At the r2SCAN level, CuIrPt6 (I4/mmm, #139) shows a ΔH_f of -0.02 eV/atom. According to r2SCAN, Fe6InY12 (Im-3, #204) has a ΔH_f of -0.01 eV/atom. According to r2SCAN, In3Sc4Zr (I4/mmm, #139) has a ΔH_f of -0.41 eV/atom. According to r2SCAN, BrC2Sc3 (P6_3/mmc, #194) has a ΔH_f of -1.06 eV/atom. At the r2SCAN level, Ba7In2P (C2/c, #15) shows a ΔH_f of -0.51 eV/atom. At the r2SCAN level, Au2La5Ni (Pbam, #55) shows a ΔH_f of -0.53 eV/atom. At the r2SCAN+rVV10 level, C12H14BrNO2 (P2_1, #4) shows a ΔH_f of -0.13 eV/atom. According to r2SCAN, Ni23B6 (Fm-3m) has a ΔH_f of -0.17 eV/atom. At the r2SCAN level, Nb2VRh5 (Pbam) shows a ΔH_f of -0.51 eV/atom. At the r2SCAN+rVV10 level, SrI2 (Pbca) shows a ΔH_f of -1.94 eV/atom. In experiments on it, the formation enthalpy is -561.49 kJ/mol, or -1.9398 eV/atom (single crystal, 298.15 K, solution calorimetry). According to r2SCAN, AlW5 (Cmmm, #65) has a ΔH_f of 0.04 eV/atom. At the r2SCAN level, Rh2PdGe2 (P4/mbm) shows a ΔH_f of -0.45 eV/atom. At the r2SCAN level, LaNi2Sc (Amm2, #38) shows a ΔH_f of -0.30 eV/atom. At the r2SCAN+rVV10 level, CaSb2Sc (R-3m, #166) shows a ΔH_f of -1.02 eV/atom. At the r2SCAN level, Mn2PdPt9 (P4/mmm, #123) shows a ΔH_f of -0.36 eV/atom. At the r2SCAN+U+rVV10 level, Br12Mn5Ni (C2/m, #12) shows a ΔH_f of -1.16 eV/atom. At the r2SCAN level, Rb2CaPd3F12 (C2/m) shows a ΔH_f of -2.30 eV/atom. According to r2SCAN, Mg12Sn7Sr2 (P-3, #147) has a ΔH_f of -0.36 eV/atom. At the r2SCAN+rVV10 level, Ag2PbNpBr8 (P-1) shows a ΔH_f of -1.06 eV/atom. According to r2SCAN, NaNiPuSe3 (Cmcm, #63) has a ΔH_f of -1.24 eV/atom. According to r2SCAN+U, Co3NbO8 (Cc) has a ΔH_f of -1.47 eV/atom. According to r2SCAN+rVV10, PtRhSe4 (C2/m, #12) has a ΔH_f of -0.47 eV/atom. According to r2SCAN+rVV10, DyFr2I6Li (Fm-3m, #225) has a ΔH_f of -1.66 eV/atom. According to r2SCAN, Ca3MnSc3Se8 (R-3m) has a ΔH_f of -1.92 eV/atom. At the r2SCAN level, Ga3N3Sc2Ti4 (C2/c, #15) shows a ΔH_f of -1.36 eV/atom. At the r2SCAN+rVV10 level, SrCaN (P3m1) shows a ΔH_f of -0.81 eV/atom. According to r2SCAN, BrKO2Te (P2_1/m, #11) has a ΔH_f of -1.35 eV/atom. According to r2SCAN, GeO2 (I-42d) has a ΔH_f of -1.75 eV/atom. When GeO2 (phase not stated) is measured, the formation enthalpy is -580 kJ/mol (298 K). According to r2SCAN, CaLaN3Pu (P2_1/m, #11) has a ΔH_f of -1.45 eV/atom. According to r2SCAN, Cu2MnZn6 (C2/m, #12) has a ΔH_f of -0.05 eV/atom. According to r2SCAN, A15 IrV3 (Pm-3n, #223) has a ΔH_f of -0.56 eV/atom. According to r2SCAN, CoSc3Zn (Fmmm, #69) has a ΔH_f of -0.23 eV/atom.